Computed values

GaMe3 adsorbed on fluorinated wurtzite ZnO(10-10), with 11.9 F per nm² (molecular adsorbate, areal density 0.75 nm⁻²) was studied in r²SCAN+rVV10 (remark: partly dissociated, with a bond stretched by over 18%; the surface is metastable, as it has a lower form; at best metastable, as a reacted form is lower in r2SCAN+rVV10; a bond of the surface opens), where its shortest C-Zn bond length between adsorbate and surface equals 1.99 Å, its shortest Ga-F bond length between adsorbate and surface equals 1.97 Å, its largest change in Ga–C bond distance upon adsorption equals 0.415 Å and its largest change in C–H bond distance upon adsorption equals 0.011 Å. InEt3 adsorbed on bare amorphous InGaZnO4 (molecular adsorbate, areal density 0.86 nm⁻²) was studied in r²SCAN+rVV10 (remark: one small patch, and a learned potential made the glass; at best metastable, as a reacted form is lower in r2SCAN+rVV10), where its shortest C-Zn bond length between adsorbate and surface equals 2.29 Å, its shortest In-O bond length between adsorbate and surface equals 2.25 Å and its largest change in In–C bond distance upon adsorption equals 0.128 Å.